According to ωB97M-V//ωB97X-D3(BJ), the gas-phase dissociative ionization e⁻ + TiCl(OH) → Ti(OH) + Cl⁺ + 2 e⁻ (remark: not checked against measurements; a ground state's spin is unsure) has a thermochemical threshold at 0 K of 18.18 eV. At the B2GP-PLYP-D3(BJ)//ωB97X-D3(BJ) level, the gas-phase dissociative ionization e⁻ + YBr2 → YBr⁺ + Br + 2 e⁻ (remark: not checked against measurements) shows a thermochemical threshold at 0 K of 10.84 eV.